1. SrMn2O6 (strontium manganese oxide) [P-31m, #162]: r2SCAN+U quadrupole coupling size (Mn) 22.1 MHz, highest NQR line (Mn) 6.62 MHz, field gradient Vzz (O) -4.65 ×10²¹ V/m², field gradient's asymmetry (O) 0.35, quadrupole coupling size (O) 2.88 MHz, highest NQR line (O) 0.844 MHz
2. intermetallic Hf2MoAu [P4/mmm, #123]: r2SCAN quadrupole coupling size (Mo) 6.07 MHz, highest NQR line (Mo) 1.82 MHz
3. intermetallic ZrNiRhGa [I-4m2, #119]: r2SCAN quadrupole coupling size (Ga) 9.32 MHz, highest NQR line (Ga) 4.66 MHz
4. intermetallic LaZnBi2 [P4/nmm, #129]: r2SCAN+rVV10 quadrupole coupling size (Zn) 4.54 MHz, highest NQR line (Zn) 1.36 MHz
5. intermetallic HfPdAu2 [Pmmn, #59]: r2SCAN quadrupole coupling size (Pd) 118 MHz, highest NQR line (Pd) 31.3 MHz
6. intermetallic La2Pt4Ga3Bi [P-4m2, #115]: r2SCAN quadrupole coupling size (Bi) 283 MHz, highest NQR line (Bi) 47.2 MHz
7. LuCuSb2 [P4/nmm]: r2SCAN quadrupole coupling size (Cu) 0.788 MHz, highest NQR line (Cu) 0.394 MHz
8. NiPtB2O6 [R-3, #148]: r2SCAN+U quadrupole coupling size (B) 2.67 MHz, highest NQR line (B) 1.34 MHz, field gradient Vzz (O) -11.5 ×10²¹ V/m², field gradient's asymmetry (O) 0.84, quadrupole coupling size (O) 7.12 MHz, highest NQR line (O) 1.94 MHz
9. NaSrBiSe3 [P21/m]: r2SCAN+rVV10 quadrupole coupling size (Sr) 8.25 MHz, highest NQR line (Sr) 1.37 MHz, field gradient Vzz (Bi) -11.4 ×10²¹ V/m², field gradient's asymmetry (Bi) 0.21, quadrupole coupling size (Bi) 116 MHz, highest NQR line (Bi) 19.3 MHz
10. Tl2Ag2ThTe4 [C2/m]: r2SCAN+rVV10 quadrupole coupling size (Th) 848 MHz, highest NQR line (Th) 250 MHz
11. C16H28N2NiO10S4 [P-1]: r2SCAN+rVV10 quadrupole coupling size (Ni) 52.1 MHz, highest NQR line (Ni) 26.1 MHz
12. C10H8CaCuO11 [C2/c, #15]: r2SCAN+rVV10 quadrupole coupling size (Cu) 82.2 MHz, highest NQR line (Cu) 42.0 MHz
13. intermetallic La2MgPt3Al4 [P-4m2, #115]: r2SCAN quadrupole coupling size (Mg) 1.99 MHz, highest NQR line (Mg) 0.598 MHz
14. Rb2SrBr4 (rubidium strontium bromide) [Pbam, #55]: r2SCAN+rVV10 quadrupole coupling size (Sr) 27.1 MHz, highest NQR line (Sr) 4.22 MHz
15. intermetallic Hf2Mo3Cr [R-3m, #166]: r2SCAN quadrupole coupling size (Mo) 2.01 MHz, highest NQR line (Mo) 0.543 MHz, field gradient Vzz (Cr) -1.56 ×10²¹ V/m², field gradient's asymmetry (Cr) 0.00, quadrupole coupling size (Cr) 5.65 MHz, highest NQR line (Cr) 2.82 MHz
16. SrLaIn [Pnma]: r2SCAN quadrupole coupling size (La) 16.2 MHz, highest NQR line (La) 3.44 MHz, field gradient Vzz (In) 2.83 ×10²¹ V/m², field gradient's asymmetry (In) 0.16, quadrupole coupling size (In) 52.7 MHz, highest NQR line (In) 8.77 MHz